Calculated properties

CaC2O4·3H2O (#2) / r2SCAN+rVV10 / hydrogen 1s occupation number per atom: 0.4 / centre of gravity of the occupied H 1s states with respect to the top of the valence band: -6.71 eV / carbon 2p occupation number per atom: 1.9 / centre of gravity of the occupied C 2p states with respect to the top of the valence band: -6.00 eV / oxygen 2p occupation number per atom: 4.9 / centre of gravity of the occupied O 2p states with respect to the top of the valence band: -3.19 eV
Sc4CoRh3 (#123) / DFT-r2SCAN / scandium 3d occupation number per atom: 1.8 / DOS-weighted average of E − EF over occupied Sc 3d states: -2.38 eV / cobalt 3d occupation number per atom: 7.9 / DOS-weighted average of E − EF over occupied Co 3d states: -1.87 eV / rhodium 4d occupation number per atom: 8.4 / DOS-weighted average of E − EF over occupied Rh 4d states: -2.83 eV
CaAu2Ga2 (#139) / DFT-r2SCAN / gold 5d occupation number per atom: 9.6 / DOS-weighted average of E − EF over occupied Au 5d states: -5.04 eV / gallium 4s occupation number per atom: 1.3 / DOS-weighted average of E − EF over occupied Ga 4s states: -6.73 eV / gallium 4p occupation number per atom: 2.7 / DOS-weighted average of E − EF over occupied Ga 4p states: -3.19 eV
Ba4Bi3SbO12 (C2/m) / DFT-r2SCAN / barium 5p occupation number per atom: 5.9 / centre of gravity of the occupied Ba 5p states with respect to the top of the valence band: -11.80 eV / bismuth 6s occupation number per atom: 1.5 / centre of gravity of the occupied Bi 6s states with respect to the top of the valence band: -8.62 eV / bismuth 6p occupation number per atom: 1.2 / centre of gravity of the occupied Bi 6p states with respect to the top of the valence band: -4.67 eV
LaCu5Si3 (#63) / DFT-r2SCAN / lanthanum 5d occupation number per atom: 2.3 / DOS-weighted average of E − EF over occupied La 5d states: -2.58 eV / lanthanum 4f occupation number per atom: 0.2 / DOS-weighted average of E − EF over occupied La 4f states: -1.69 eV / copper 3d occupation number per atom: 9.7 / DOS-weighted average of E − EF over occupied Cu 3d states: -3.75 eV
C9H8MnO6 (#4) / r2SCAN+rVV10 / oxygen 2p occupation number per atom: 4.7 / centre of gravity of the occupied O 2p states with respect to the top of the valence band: -5.19 eV
C18H18N2O2 (#2) / r2SCAN+rVV10 / nitrogen 2p occupation number per atom: 3.9 / centre of gravity of the occupied N 2p states with respect to the top of the valence band: -5.12 eV
La3ZnGa3Ge2 (#189) / DFT-r2SCAN / lanthanum 5d occupation number per atom: 2.3 / DOS-weighted average of E − EF over occupied La 5d states: -2.42 eV / lanthanum 4f occupation number per atom: 0.2 / DOS-weighted average of E − EF over occupied La 4f states: -1.65 eV / zinc 3d occupation number per atom: 9.9 / DOS-weighted average of E − EF over occupied Zn 3d states: -7.79 eV
μ-Ta6Fe7 / DFT-r2SCAN / tantalum 5d occupation number per atom: 4.1 / DOS-weighted average of E − EF over occupied Ta 5d states: -2.36 eV / iron 3d occupation number per atom: 6.7 / DOS-weighted average of E − EF over occupied Fe 3d states: -2.62 eV
Zr5Ti2In5 (#12) / DFT-r2SCAN / zirconium 4d occupation number per atom: 3.1 / DOS-weighted average of E − EF over occupied Zr 4d states: -1.55 eV / titanium 3d occupation number per atom: 2.8 / DOS-weighted average of E − EF over occupied Ti 3d states: -1.09 eV / indium 5s occupation number per atom: 1.1 / DOS-weighted average of E − EF over occupied In 5s states: -6.01 eV
Nb12RhSn3 (Pmmm) / DFT-r2SCAN / tin 5p occupation number per atom: 2.8 / DOS-weighted average of E − EF over occupied Sn 5p states: -3.37 eV
Ti2Mo4Al3C3 (C2/c) / DFT-r2SCAN / carbon 2p occupation number per atom: 3.1 / DOS-weighted average of E − EF over occupied C 2p states: -5.09 eV
C19H13NO (#2) / r2SCAN+rVV10 / carbon 2p occupation number per atom: 2.8 / centre of gravity of the occupied C 2p states with respect to the top of the valence band: -5.16 eV / hydrogen 1s occupation number per atom: 0.7 / centre of gravity of the occupied H 1s states with respect to the top of the valence band: -6.15 eV / oxygen 2p occupation number per atom: 4.7 / centre of gravity of the occupied O 2p states with respect to the top of the valence band: -3.11 eV
Sr2ScPt4Zn3 (P-4m2) / DFT-r2SCAN / scandium 3d occupation number per atom: 1.9 / DOS-weighted average of E − EF over occupied Sc 3d states: -2.62 eV / platinum 5d occupation number per atom: 9.3 / DOS-weighted average of E − EF over occupied Pt 5d states: -3.23 eV / zinc 3d occupation number per atom: 10 / DOS-weighted average of E − EF over occupied Zn 3d states: -7.24 eV
CsSbO2 (#15) / DFT-r2SCAN / oxygen 2p occupation number per atom: 5.1 / centre of gravity of the occupied O 2p states with respect to the top of the valence band: -2.69 eV
MnCo2GaN (#123) / DFT-r2SCAN / gallium 4p occupation number per atom: 2.5 / DOS-weighted average of E − EF over occupied Ga 4p states: -3.93 eV / nitrogen 2p occupation number per atom: 4.3 / DOS-weighted average of E − EF over occupied N 2p states: -6.92 eV
Sc2AsTe (R-3m) / DFT-r2SCAN / tellurium 5s occupation number per atom: 1.7 / DOS-weighted average of E − EF over occupied Te 5s states: -12.40 eV / tellurium 5p occupation number per atom: 4.7 / DOS-weighted average of E − EF over occupied Te 5p states: -4.02 eV
BaYCuTe3 (#11) / r2SCAN+rVV10 / barium 5p occupation number per atom: 6.0 / centre of gravity of the occupied Ba 5p states with respect to the top of the valence band: -13.76 eV / yttrium 4d occupation number per atom: 1.9 / copper 3d occupation number per atom: 9.9 / centre of gravity of the occupied Cu 3d states with respect to the top of the valence band: -2.16 eV / tellurium 5s occupation number per atom: 1.8
P2N7H12Br (#2) / r2SCAN+rVV10 / bromine 4p occupation number per atom: 5.7 / centre of gravity of the occupied Br 4p states with respect to the top of the valence band: -0.62 eV
CaNiIn4 (#51) / DFT-r2SCAN / nickel 3d occupation number per atom: 8.9 / DOS-weighted average of E − EF over occupied Ni 3d states: -2.10 eV / indium 5s occupation number per atom: 1.2 / DOS-weighted average of E − EF over occupied In 5s states: -5.82 eV / indium 5p occupation number per atom: 2.3 / DOS-weighted average of E − EF over occupied In 5p states: -3.43 eV
Sc2MgHfP4 (#10) / DFT-r2SCAN / scandium 3d occupation number per atom: 1.8 / hafnium 5d occupation number per atom: 2.9 / phosphorus 3p occupation number per atom: 4.2 / DOS-weighted average of E − EF over occupied P 3p states: -2.66 eV
CsPu2F7 (#65) / r2SCAN+U / cesium 5p occupation number per atom: 5.9 / centre of gravity of the occupied Cs 5p states with respect to the top of the valence band: -8.36 eV / plutonium 6d occupation number per atom: 0.9 / centre of gravity of the occupied Pu 6d states with respect to the top of the valence band: -5.84 eV / plutonium 5f occupation number per atom: 5.2 / centre of gravity of the occupied Pu 5f states with respect to the top of the valence band: -0.37 eV
Zr4C3P (P63/mmc) / DFT-r2SCAN / zirconium 4d occupation number per atom: 2.8 / carbon 2p occupation number per atom: 3.3 / DOS-weighted average of E − EF over occupied C 2p states: -2.92 eV / phosphorus 3p occupation number per atom: 3.8 / DOS-weighted average of E − EF over occupied P 3p states: -3.14 eV
Cs4Na2ScGaF12 (#166) / DFT-r2SCAN / cesium 5p occupation number per atom: 5.9 / centre of gravity of the occupied Cs 5p states with respect to the top of the valence band: -4.23 eV / scandium 3d occupation number per atom: 1.0 / centre of gravity of the occupied Sc 3d states with respect to the top of the valence band: -1.59 eV / gallium 4s occupation number per atom: 0.4 / centre of gravity of the occupied Ga 4s states with respect to the top of the valence band: -4.16 eV